[HSE06 hybrid DFT] a Ge dangling bond (backed by three Si) with added F near the interface of SiO2 on relaxed Si0.75Ge0.25(001), 0.6 Å into the Si0.75Ge0.25 from interface 2 (remark: one site in one model; the site was built around H, so may be tight; a lower structure may be missing; not checked against measurements): energy released on binding a free F atom, with the defect in charge state 0 both before and after = 4.74 eV, Eb vs. free F atom (EF = EV of Si₀.₇₅Ge₀.₂₅, positive when bound) = 4.74 eV, E_bind(F) (isolated-atom reference, exothermic positive, EF at midgap of Si₀.₇₅Ge₀.₂₅) = 4.55 eV, F binding energy Eb (free-atom reference, positive if bound, EF at the Si₀.₇₅Ge₀.₂₅ CBM) = 4.04 eV
[r²SCAN molecular dynamics] initially bare Si(100), with buckled dimers (p(2×2)), then modified (added H: 5.1 per nm²), recoil ejection of H from the surface, kick along the outward normal to the H atom, which has 1 H-Si bond to the surface and is outermost, 1.18 nm² cell at 0 K (remark: this method missed its lab check on differences between elements' cohesive energies): recoil energy threshold = 3.61 eV, threshold recoil energy / frozen-atom removal energy = 1.03
[harmonic transition-state theory on rev-vdW-DF2] reaction RhCp(CO)2* + O* → Rh(CO)2* + cyclo[CH(O)CHCHCHCH]* on Rh(100) (remark: this method missed its lab check on barriers; the path's real top is probably higher; only an estimate, as no saddle converged): log10 of the backward rate constant in site⁻¹ s⁻¹ at 300 °C and unit coverages = 3.7
[DFT (PBEsol)] adsorbed Sn 2-mer on O-modified W(110) (2×1 adlayer, θ = 1/2, threefold-coordinated sites), lowest-energy geometry found, no chemical reaction with the support (remark: the same calculation in r2SCAN+rVV10 missed its lab check): Eb = [n E_adatom/slab − E_cluster/slab − (n − 1) E_slab]/n = 0.03 eV, ΔE for detaching one adatom to infinite separation on the surface = 0.07 eV
[DD-PBE0 on HSE06 geometries] hexagonal La₂O₃, N–H defect pair (N_O–Hᵢ), charge +1, spin 1/2, on the O site with 6 La at a mean 2.73 Å, about C1 symmetry, nucleus: La with 6 O at 2.27 to 2.69 Å, 1 H at 2.52 Å and 1 N at 2.92 Å, 2.92 Å from the atom with the most spin (remark: this charge is never the stable one): spin density integrated over the atom's Voronoi cell = 0.010 electrons
[RPBE-D3//r²SCAN+rVV10] MoCl₅ adsorbed on H-terminated 4H-SiC(0001), with one H on each top Si atom, adsorbed without dissociation, 1.02/nm² (remark: not checked against measurements; the gap nearly closes, so it's sensitive to the cell and method): E_ads (negative for stable adsorption) = -0.42 eV
[r²SCAN+rVV10 + spin-orbit coupling] free-standing 1T-SnS₂ monolayer with one Sn atom replaced by vanadium (remark: such values missed their lab check): double donor level (+2/+1) above Ev = -0.31 eV, double donor level (+2/+1) below Ec = 2.27 eV, ε(+2/+1) vs. vacuum = -7.42 eV, donor level (+1/0) above Ev = 0.34 eV, donor level (+1/0) below Ec = 1.61 eV, ε(+1/0) vs. vacuum = -6.77 eV
[DD-r²SCAN] zinc-blende GaSb (F-43m), O on Sb's site, in its lowest form at each charge (remark: not checked against measurements): lowest of the three principal elastic dipole components, charge +1, Fermi level pinned to the VBM (positive = lattice dilation) = -11.8 eV, intermediate principal double-force moment of the defect (elastic dipole, positive = expansive), charge +1, Fermi level at the top of the valence band = -11.8 eV, largest eigenvalue of the defect force-dipole tensor at charge +1, with the Fermi level at the valence band edge (positive when the defect expands the lattice) = 0.8 eV
[rev-vdW-DF2] α-cristobalite SiO2(101) with 4.9 single silanols per nm², band of the Si-O stretch of OH bonded to Hf and Si (one mode per cell) at the reacting site before the step Hf-O-H* + SiMe3(NMe2) → Hf-O-SiMe3* + HNMe2 (earlier: HfCl4 binds at O-H and loses Cl as HCl, then H2O replaces the grafted group's Cl with OH, releasing HCl (three times)), 1.6 nm² cell (remark: such values missed their lab check in r2SCAN+rVV10): ω_harm = 819 1/cm
[r²SCAN on HSE06 geometries] ferroelectric orthorhombic HfO₂, W substituting for Hf (W_Hf), charge -2, spin 1, about C1 symmetry, nucleus: O with 3 Hf at 2.12 to 2.24 Å and 1 W at 2.20 Å, 2.2 Å from the atom with the most spin (remark: this charge is never the stable one; the electron may be partly the host's own): ¹⁷O quadrupole coupling constant = 1.40 MHz, spin density integrated over the atom's Voronoi cell = 0.074 electrons
[LAK on r²SCAN geometries] amorphous In-Zn-O with In:Zn = 1:5, O atom (bonded to 4 Zn at 1.92 to 1.98 Å), non-defective cell, melt-quench realization 3 (remark: such values missed their lab check; a learned potential made the glass; the sign means little, as η is near 1): ¹⁷O C_Q = -2.14 MHz
[PBEsol ΔSCF on r²SCAN+rVV10 geometries] amorphous Si₂N₂O surface bearing 1.7 NH₂, 3.4 OH and 3.4 NH nm⁻², Cl atom (bonded to Hf; one of 4 alike) of intact adsorbed HfCl4, adsorption density 0.85 nm⁻² (remark: its lab check passed, but had no case like this; one small patch, and a learned potential made the glass; the surface is metastable, as it has a lower form): Cl 2p3/2 BE (vs. E_vac of the adsorbate-free surface, one-point calibration to experiment) = 203.64 eV
[PBEsol on HSE06 geometries] α-Al₂O₃, C–C defect pair (C_Al–C_Al), charge +3, spin 1/2, about C1 symmetry, nucleus: Al with 6 O at 1.81 to 2.19 Å, 1.9 Å from the atom with the most spin: ²⁷Al quadrupolar coupling constant = -4.56 MHz, spin density integrated over the atom's Voronoi cell = -0.003 electrons
[r²SCAN on r²SCAN+rVV10 geometries] amorphous LaAlO3, one Ar atom, at one cell's bottleneck, in a ring of 1 Al, 3 La and 4 O atoms, centred 1.14 Å from the nearest atom of the undisturbed glass, closest contact Ar to O 2.52 Å (remark: not checked against measurements; a learned potential made the glass; bonds of the glass change): permeation barrier (highest point on the lowest-barrier path through the glass, relative to the free gas) = 3.95 eV, ETS − E_min for diffusion (TS: highest point of the easiest path through the glass, min: lowest-energy site) = 2.55 eV
[r²SCAN ΔSCF on r²SCAN+rVV10 geometries] clean (100)-oriented TiN surface, surface Ti atom (bonded to 5 N, and to Al of the adsorbate; 0.1 Å below the adsorbate-free surface's top heavy atom) beside the adsorbed product of the step AlMe3 → AlMe2* + Me*, adsorption density 0.86 nm⁻² (remark: its lab check passed, but had no case like this; the program warned about the relaxation's electronic state; its calibration, in a metal, may not carry over; the product may have lower forms): EB(Ti 2p3/2) (EF = 0, calibrated to one experimental line) = 454.66 eV
[ωB97X-D3(BJ)] prereaction complex for the ligand exchange SnH(CH₃)₃(g) + AlH₃(g) → SnH₂(CH₃)₂(g) + AlH₂(CH₃)(g), 2S+1 = 1: r_Sn–C (bond cleaved in the reaction) = 2.12 Å, MBO(Sn–C) for the bond broken during the reaction = 1.08, r_Al–H (bond cleaved in the reaction) = 1.60 Å, MBO(Al–H) for the bond broken during the reaction = 0.89, tin–hydrogen distance for the bond that the reaction forms = 2.94 Å, Mayer bond order of the Sn–H bond formed in the reaction = 0.05